Task: estimate the LDA result for a sheet of AsSBr [P21/m] (3 layers).
Answer: ionization potential 6.3 eV

Q: What does GGA-PBEsol give for the (001) surface plane of AlNbO₄ (aluminum niobate) [P2/c, #13] (7.3 Å thick)?
A: The ionization potential is 6.6 eV.